crystal; symmetry; case; functional; remark; result
PtZrGe; F-43m, no. 216; -2% uniaxial deformation along [110]; SevenNet-l3i5 (machine-learned potential); -; "energy relative to the unstrained cell 2.474 meV/atom; uniaxial stress, positive in tension -1.923 GPa"
GeC; R-3m; +2.4% biaxial strain in the (0001) plane; MACE-MPA-0 (machine-learned potential); -; "energy relative to the unstrained cell 17.15 meV/atom; mean in-plane stress, positive in tension 8.573 GPa"
AlSrSiH; P3m1, no. 156; (0001) biaxial strain, ε = -0.75%; PBE; -; "energy relative to the unstrained cell 1.156 meV/atom; mean in-plane stress, positive in tension -1.302 GPa"
CdTi2; I4/mmm, no. 139; (001) biaxial strain, ε = +1.6%; MACE-MPA-0 (machine-learned potential); -; "energy relative to the unstrained cell 3.428 meV/atom; mean in-plane stress, positive in tension 1.782 GPa"
AlBNAs; R3m; -1% uniaxial strain along [0001]; PBE+rVV10L; -; "energy relative to the unstrained cell 1.355 meV/atom; uniaxial stress, positive in tension -3.368 GPa"
Ge3Si; P-4m2, no. 115; (001) biaxial strain, ε = -1.5%; r²SCAN; -; "energy relative to the unstrained cell 4.820 meV/atom; mean in-plane stress, positive in tension -2.408 GPa"
calcite (CaCO3); -; (0001)-plane biaxial strain: +1.6%, cell clamped out of plane; PET-OMAD-S (machine-learned potential); -; "energy relative to the unstrained cell 3.973 meV/atom; mean in-plane stress, positive in tension 3.142 GPa"
TiMoN2; Imm2; -1.6% biaxial strain in the (001) plane; r2SCAN+rVV10; -; "energy relative to the unstrained cell 14.01 meV/atom; mean in-plane stress, positive in tension -14.34 GPa"
fluorite-type SrCl2; -; -1.5% uniaxial deformation along [111]; r²SCAN; -; "energy relative to the unstrained cell 0.649 meV/atom; uniaxial stress, positive in tension -0.445 GPa"
LiKSe; P4/nmm, no. 129; (110) biaxial strain, ε = +0.75%; PET-MAD-S 1.6 (machine-learned potential); -; "energy relative to the unstrained cell 0.432 meV/atom; mean in-plane stress, positive in tension 0.386 GPa"
AlB2-type HfB2; P6/mmm, no. 191; +3% shear, axes [1-100] and [11-20]; MACE-MPA-0 (machine-learned potential); -; "energy relative to the unstrained cell 6.591 meV/atom; shear stress 7.051 GPa"
Zn2STe; P3m1, no. 156; (0001) biaxial strain, ε = -3%; MACE-MPA-0+D3(BJ) (machine-learned potential); -; "energy relative to the unstrained cell 15.19 meV/atom; mean in-plane stress, positive in tension -3.542 GPa"
bcc Ta; -; (001) biaxial strain, ε = -1.5%; PET-MAD-S 1.6 (machine-learned potential); -; "energy relative to the unstrained cell 2.730 meV/atom; mean in-plane stress, positive in tension -1.718 GPa"
MoSi2-type Al2Os; -; (110) biaxial strain, ε = +0.5%; SevenNet-l3i5 (machine-learned potential); -; "energy relative to the unstrained cell 0.641 meV/atom; mean in-plane stress, positive in tension 1.442 GPa"
AlInO3; R3m, no. 160; (0001) biaxial strain, ε = +2.4%; PW91; -; "energy relative to the unstrained cell 12.23 meV/atom; mean in-plane stress, positive in tension 6.804 GPa"
Si2GeSn; Fmm2, no. 42; -1.5% uniaxial deformation along [010]; r²SCAN; -; "energy relative to the unstrained cell 1.521 meV/atom; uniaxial stress, positive in tension -1.183 GPa"
GeSi3; P3m1; +1.6% biaxial strain in the (0001) plane, other dimensions held; Tersoff (force field); -; "energy relative to the unstrained cell 7.338 meV/atom; mean in-plane stress, positive in tension 3.441 GPa"
Ca3NSb; Pm-3m, no. 221; +3.6% uniaxial deformation along [001]; PBE+D3; -; "energy relative to the unstrained cell 10.56 meV/atom; uniaxial stress, positive in tension 3.973 GPa"
zinc-blende ZnSe; -; (111)-plane biaxial strain: +2%, cell clamped out of plane; Stillinger-Weber (force field); -; "energy relative to the unstrained cell 8.500 meV/atom; mean in-plane stress, positive in tension 2.990 GPa"
MgCu2-type W2Zr; -; (110) biaxial strain, ε = -0.5%; MACE-MPA-0 (machine-learned potential); -; "energy relative to the unstrained cell 1.085 meV/atom; mean in-plane stress, positive in tension -1.855 GPa"
α-W; -; (001)-plane biaxial strain: -3%, cell clamped out of plane; PET-OMAD-S (machine-learned potential); -; "energy relative to the unstrained cell 63.05 meV/atom; mean in-plane stress, positive in tension -23.07 GPa"
B2 LuAu; Pm-3m; +3% biaxial strain in the (001) plane; PBE; doubtful; energy relative to the unstrained cell 20.41 meV/atom
InScN2; R-3m, no. 166; (10-10)-plane biaxial strain: +2.4%, cell clamped out of plane; PBEsol; -; "energy relative to the unstrained cell 18.68 meV/atom; mean in-plane stress, positive in tension 10.04 GPa"
half-Heusler ScNiSb; F-43m; +0.75% biaxial strain in the (001) plane; PBEsol; -; "energy relative to the unstrained cell 1.445 meV/atom; mean in-plane stress, positive in tension 1.769 GPa"